DFT-PBEsol run on manganese phosphide (MnP4) (No. 139), started as Immm (remark: not the ground state) finished: D_calc = 4.174 g cm⁻³, average nearest-neighbor distance = 2.209 angstrom, length of lattice vector a = 5.361 angstrom, lattice parameter c = 4.950 angstrom, minimum nearest-neighbour distance for Mn = 2.209 angstrom [observed: MnP4 (monoclinic 8-layer (8L), C2/c): density = 4.082 g/cm³ (298 K, X-ray density)]
DFT-PBE run on LiCuZrS3 (Cmcm) finished: D_calc = 3.892 g cm⁻³, average nearest-neighbor distance = 2.411 angstrom, length of lattice vector a = 3.652 angstrom, b-axis length = 12.34 angstrom, lattice parameter c = 9.768 angstrom, mean bond length between the Li site and its 13 nearest neighbours = 3.162 angstrom
DFT-PBEsol run on Al8 C3 Sn3 (No. 12) finished: D_calc = 4.147 g cm⁻³, average nearest-neighbor distance = 2.150 angstrom, length of lattice vector a = 21.86 angstrom, b-axis length = 3.256 angstrom, lattice parameter c = 7.130 angstrom, cell angle beta (conventional cell) = 106.3 °
DFT-PBE run on mercury cadmium telluride (HgCdTe2) (No. 216) finished: D_calc = 6.498 g cm⁻³, average nearest-neighbor distance = 2.864 angstrom, length of lattice vector a = 13.24 angstrom